DFT results

According to DFT (r2SCAN), MgPd3Y2 (P-3m1, #164) has a net magnetic moment μ of 0.00 μB/atom.
At the r²SCAN+rVV10 level, BaIn2Pd2 (P2_1/m, #11) shows a net magnetic moment μ of 0.00 μB/atom.
At the r²SCAN+rVV10 level, KLaTe2 (R-3m, #166) shows a net magnetic moment μ of 0.00 μB/atom.
At the DFT (r2SCAN) level, Nb2S (P4/nmm, #129) shows a net magnetic moment μ of 0.00 μB/atom.
At the hybrid DFT (HSE06) level, RbF·H2O (Pnma, #62) shows a net magnetic moment μ of 0.00 μB/atom.
At the r²SCAN+U level, As2Co2O5 (P-1, #2) (remark: the magnetic order is undecided) shows a net magnetic moment μ of 0.33 μB/atom.
According to HSE06+D3, CdInPS (R3m, #160) has a net magnetic moment μ of 0.00 μB/atom.
At the DFT (r2SCAN) level, Ca3Ta4O12 (Im-3m) shows a net magnetic moment μ of 0.00 μB/atom.
According to DFT (r2SCAN), Ba2LiSn6 (P-3m1, #164) has a net magnetic moment μ of 0.00 μB/atom.
According to DFT (r2SCAN), AsEr3S2 (Immm, #71) (remark: 4f moments left out) has a net magnetic moment μ of 0.00 μB/atom.
According to rev-vdW-DF2, AgCs2Zn2 (R-3m, #166) has a net magnetic moment μ of 0.00 μB/atom.
According to DFT (r2SCAN), Ni2Si3 (P6_3/mmc, #194) has a net magnetic moment μ of 0.00 μB/atom.
At the DFT (r2SCAN) level, SrCuO2 (Cmcm) shows a net magnetic moment μ of 0.00 μB/atom.
According to HSE06+D3, LiSbS2 (R-3) has a net magnetic moment μ of 0.00 μB/atom.
According to r²SCAN+U, CaFe3O5 (Cmcm) has a net magnetic moment μ of 0.00 μB/atom.
At the hybrid DFT (HSE06) level, Er2O6Te (P4_2/mnm, #136) (remark: 4f moments left out) shows a net magnetic moment μ of 0.00 μB/atom.
At the DFT (r2SCAN) level, Dy2PbTe4 (P2/m, #10) (remark: 4f moments left out) shows a net magnetic moment μ of 0.00 μB/atom.
At the DFT-LDA level, P2Rh3 (P-4m2, #115) shows a net magnetic moment μ of 0.00 μB/atom.
At the r²SCAN+rVV10 level, AlAuSe2 (I-42d, #122) shows a net magnetic moment μ of 0.00 μB/atom.
At the DFT (r2SCAN) level, kappa-CoHf9W4 shows a net magnetic moment μ of 0.00 μB/atom.
According to rev-vdW-DF2, I2SeTh2 (R-3m, #166) has a net magnetic moment μ of 0.00 μB/atom.
According to r²SCAN+rVV10, Pb(OH)Cl (C2/m) has a net magnetic moment μ of 0.00 μB/atom.
According to DFT (r2SCAN), CrGaO3 (C2/c, #15) has a net magnetic moment μ of 0.00 μB/atom.
According to DFT (r2SCAN), Tb2PtGa4Si2 (I4/mmm) (remark: 4f moments left out) has a net magnetic moment μ of 0.00 μB/atom.